Simulation summary

PBE+D3(BJ) gives a neutral H interstitial in PtSSe (P3m1) (24-atom cell) a largest host-atom relaxation distance of 0.588 Å.
GGA-PBEsol gives a neutral Cr interstitial in monoclinic Cr5Te8 (C2/m) (26-atom cell) a largest host-atom relaxation distance of 0.095 Å.
GGA-PBE gives a neutral Ba interstitial in Ba2ZrSnO6 (P4/mmm) (30-atom cell) a largest host-atom relaxation distance of 0.782 Å.
GGA-PBE predicts that a neutral oxygen interstitial in ordered Mg$_{2}$Sn$_{0.5}$Si$_{0.5}$O$_{4}$ (F$\bar{4}$3m, cubic) (28-site supercell) has a largest host-atom relaxation distance of 0.716 Å.
GGA-PBEsol predicts that a neutral silicon interstitial in sinoite (disilicon dinitride oxide) (40-site supercell) has a largest host-atom relaxation distance of 0.598 Å.
GGA-PBE gives a neutral lithium interstitial in LiAgTaNbO$_{6}$ (C2, monoclinic) (30-site supercell) a largest host-atom relaxation distance of 0.175 Å.
GGA-PBEsol predicts that a neutral O interstitial in InGaZnO4 (Imma) (28-atom cell) has a largest host-atom relaxation distance of 0.807 Å.
r2SCAN meta-GGA gives a neutral lithium interstitial in lithium hydrogen sulfide (Pmc2$_{1}$, orthorhombic) (24-site supercell) a largest host-atom relaxation distance of 0.754 Å.
GGA-PBEsol gives a neutral oxygen interstitial in rosiaite-type strontium metaantimonate (27-site supercell) a largest host-atom relaxation distance of 0.862 Å.
rev-vdW-DF2 gives a neutral tungsten interstitial in tungsten dioxide (P6$_{3}$/mmc, hexagonal) (24-site supercell) a largest host-atom relaxation distance of 0.853 Å.
rev-vdW-DF2 predicts that a neutral antimony interstitial in HgGeSb$_{2}$Te$_{5}$ (P3m1, trigonal) (36-site supercell) has a largest host-atom relaxation distance of 0.436 Å.
GGA-PBEsol gives a neutral gallium interstitial in Ga$_{3}$PAs$_{2}$ (P3m1, trigonal) (24-site supercell) a largest host-atom relaxation distance of 2.350 Å.
GGA-PBEsol gives a neutral vacant oxygen site (next to 1 Al and 1 Ga) in ordered InGa$_{0.5}$Al$_{0.5}$O$_{3}$ (R3, rhombohedral) (40-site supercell) a largest host-atom relaxation distance of 0.241 Å.
GGA-PBEsol predicts that the neutral nitrogen interstitial in ordered CoGe$_{0.5}$Si$_{0.5}$ (P2$_{1}$, monoclinic) (32-site supercell) has a largest host-atom relaxation distance of 0.314 Å.
DFT-LDA predicts that the neutral hydrogen interstitial in dihafnium silicide (I4/mcm, tetragonal) (24-site supercell) has a largest host-atom relaxation distance of 0.042 Å.
r2SCAN meta-GGA predicts that a neutral tungsten interstitial in Hf$_{3}$WAl$_{2}$C$_{2}$ (P3m1, trigonal) (32-site supercell) has a largest host-atom relaxation distance of 1.827 Å.
r2SCAN meta-GGA gives the neutral carbon interstitial in NiCu$_{2}$ (Immm, orthorhombic) (27-site supercell) a largest host-atom relaxation distance of 0.125 Å.
r2SCAN meta-GGA predicts that a neutral O interstitial in InGa2P3 (P3m1) (24-atom cell) has a largest host-atom relaxation distance of 0.465 Å.
GGA-PBEsol gives a neutral zinc interstitial in Be$_{3}$ZnO$_{3}$Se (Pm, monoclinic) (32-site supercell) a largest host-atom relaxation distance of 2.194 Å.
GGA-PBEsol gives a neutral S vacancy in BeCdSeS (Pmm2) (32-atom cell) a largest host-atom relaxation distance of 0.642 Å.
GGA-PBEsol gives a neutral O interstitial in In5As4Sb (Cm) (30-atom cell) a largest host-atom relaxation distance of 0.543 Å.
GGA-PBEsol predicts that a neutral cadmium interstitial in HCdOCl (P6$_{3}$mc, hexagonal) (32-site supercell) has a largest host-atom relaxation distance of 2.243 Å.
GGA-PBE gives a neutral H interstitial in Ge5SiN8 (Pm) (28-atom cell) a largest host-atom relaxation distance of 0.309 Å.
r2SCAN+D3(BJ) predicts that a neutral hafnium interstitial in ordered HfPtS$_{3.5}$Se$_{0.5}$ (P1, triclinic) (24-site supercell) has a largest host-atom relaxation distance of 1.804 Å.